Simulation summary

At the r2SCAN+rVV10 level, the etch step (*N)2(*NH)SiF + HF(g) + NH3(g) → (*N)2SiF2 + *NH2 + NH3(g) (HF breaking the Si-N back bond (to *NH), with NH3 as the proton's relay) on amorphous Si3N4 with 4.3 NH2 and 4.3 NH per nm² (at the Si that starts bonded to F at 1.61, N at 1.70, N at 1.78 and N at 1.82 Å, whose 1.70 Å bond breaks, 1.16 nm² cell) (remark: one patch of a glass that a learned potential made; one site of one small amorphous model; other bonds change too; the saddle covers only a later part of the step; the saddle may be that of another motion; the surface is metastable, as it has a lower form; so low a frequency is only rough) shows a lower bound on the imaginary frequency of the transition state of 67 cm⁻¹.